Simulation summary

## symmetric Σ5 [001] tilt grain boundary on the (210) plane of CsCl-type RuAl containing P in place of Ru, boundary loaded with 0.84 solute atoms per nm²
PBEsol results
remark: not checked against measurements
energy of segregation from the same kind of site in bulk RuAl to the most stable site (negative if bound): -2.61 eV